Simulation summary

According to PBEsol, the point defect Sb_As (site 1 of 2) in Sc8GeAs5 (I-4) (1 in 10) has a substitution energy of 0.98 eV. At the r2SCAN+rVV10 level, the strontium nickelate (10-10) surface (P63mc) (13.9 Å film) shows a VBM depth below vacuum of 4.49 eV.